DFT results

Compound	Case	Theory	Remark	ΔE of the Al interstitial or interstitialcy vs. the most stable Al configuration there [eV]
Al diffusion along the coincidence interface of Cu(111) with Ti(0001)	matched at 4:3 surface cells, rotated by 30°, Ti strained by -0.6% and -0.6%	DFT-PBEsol	the same calculation in r2SCAN missed its lab check; an idealized interface; may depend on the cell's width	1.73